ordered Zr0.2Ti0.8Ru (P4/mmm, No. 123) by DFT (r2SCAN) → bulk modulus 220 GPa
HfPS (Immm, No. 71) by DFT (r2SCAN) → electronic density of states N(E_F) with SO coupling 0.14 per eV per atom, cohesion energy calculated with SO coupling 5.54 eV per atom
Tl2InNpI6 (R3, No. 146) by r2SCAN+rVV10 shifted to the HSE06 gap → long-wavelength index of refraction 2.10, high-frequency relative permittivity 4.42, RI at 589 nm 2.19, long-wavelength birefringence 0.028, refractive-index anisotropy at 589 nm 0.028, Abbe coefficient 16
monoclinic TbO(OH) by DFT (r2SCAN) → modulus of rigidity (G) 59.3 GPa, Young modulus 152 GPa, ν 0.28, ρ 7.11 g/cm³, K 118 GPa, elastic anisotropy index Aᵁ 0.36; vs experimental value: density = 6980 kg/m³ (monoclinic)
Sr2MnHfO6 (I4/m) by r2SCAN+U → effective mass of electrons 0.66 m0
MnH3C7O3 (P-1, No. 2) by r2SCAN+rVV10 shifted to the HSE06 gap → absorption threshold for vertical transitions at α = 1 μm⁻¹ 3.87 eV, theoretical offset of the absorption onset above the band gap 0.00 eV, absorption threshold for vertical transitions at α = 10 μm⁻¹ 3.88 eV, direct contribution to the absorption coefficient at 589 nm 0.00 per μm, ideal solar cell efficiency η (thickness L = 0.5 μm, direct absorption) 0.1 %
MgMn(OH)2Cl2 (P3m1, No. 156) by r2SCAN+U+rVV10 → energy above the hull (EAH) 27 meV per atom, ρ 2.94 g/cm³
RbBe2InF8 (C2/m) by DFT (r2SCAN) → mean Bader charge on rubidium atoms 0.94 e, mean Bader charge on beryllium atoms 1.78 e, mean Bader charge on indium atoms 2.25 e, mean Bader charge on fluorine atoms -0.84 e